Calculated properties

Crystal; Symmetry; Case; Method; Remark; Result
Ti(CH3CH(CH3)OH)(CH3CH(CH3)O)2(NH) adsorbed on N/Ti-terminated TiN(100); -; -; rev-vdW-DF2; -; "closest Ti(ads)–N(surf) contact 1.94 Å; shortest bond from adsorbate Ti to surface Ti 2.75 Å; closest O(ads)–Ti(surf) contact 2.17 Å; closest N(ads)–Ti(surf) contact 2.09 Å; maximum C–C bond distance in the adsorbate 1.53 Å; maximum Ti–O bond distance in the adsorbate 2.36 Å"
TiSi2; Fddd; Sb_Si at the (001) stacking fault, R = 1/4[110], b < a < c setting; RPBE on r2SCAN geometries; not checked against measurements; segregation energy at the site closest to the fault plane (negative = bound) -0.148 eV
gas-phase dissociation Rh(hfac)(C2H4)⁺ → Rh(hfac) + C2H4⁺; -; hfac: hexafluoroacetylacetonato; ωB97M-V//ωB97X-D3(BJ); "not checked against measurements; a ground state's spin is unsure"; energy change on dissociation at 0 K 4.01 eV
a-Al3O3N; -; reaction Al-O + H2O → Al-OH + H-O of one molecule with one Al-O bond, at one Al–O bond (1.74 Å) chosen for its low-lying transition state, where the attacked Al has 3 O and 1 N neighbors and the leaving O has 3 Al, at 117° and 126° to the bond; r2SCAN+rVV10; "not checked against measurements; a learned potential made the glass; other bonds change too; the search is unsure in glasses with a metal"; energy of the molecular precursor state relative to the gas-phase molecule plus the empty glass -0.47 eV